According to HSE06+D3(BJ), In3AlS6 in Cm (+1.2% shear strain between [100] and [010]) (remark: doubtful: the cells may differ in a second way, such as a distortion that only some of them made, so their differences needn't come from the stated change) has a calculated direct band gap of 1.845 eV, an energy difference ΔE with respect to the unstrained lattice of -0.558 meV per atom and a tangential stress of 0.123 GPa.